RhMo$_5$Nb$_6$ (001) surface (space group #71), thickness t = 13.5 Å / HSE12 / work function: 4.58 eV
PdMnS$_2$ (space group #166) / r2SCAN meta-GGA / formation energy: -0.61 eV/atom
Mn3N2 (space group P4/mmm), Cu substituting for Mn (5-fold site), 1 in 24 / r2SCAN meta-GGA / lattice constant a: 2.954 Å / lattice constant c: 12.08 Å / change in volume per atom: -0.360 %
Zr$_3$SSe$_3$Te$_2$ (space group #156) / rev-vdW-DF2 / density of states within about 0.4 eV of the Fermi level: 0.261 states/eV per atom
Ga5Al2P7 (space group R3m), neutral Ga vacancy (site 5 of 5), 42-atom cell, from the pure elements / DFT-LDA (remark: doubtful: it includes the strain energy of another functional's geometry) / formation energy: 4.46 eV
In$_2$Nb$_3$Hf (space group #1) / r2SCAN meta-GGA / mean distance from Hf to its 10 nearest neighbours: 3.008 Å
CuNiBa$_2$ (space group #160), neutral barium monovacancy (VBa) (site 2 of 2), periodic cell with 28 atoms / DFT (PBEsol) / density of states within about 0.4 eV of the Fermi level: 0.826 states/eV per atom
Mo$_3$TiS$_7$Se (space group #6), chlorine on the sulfur site (ClS) (site 6 of 7), 1/28 substitution / DFT-LDA / density of states within about 0.4 eV of the Fermi level: 0.310 states/eV per atom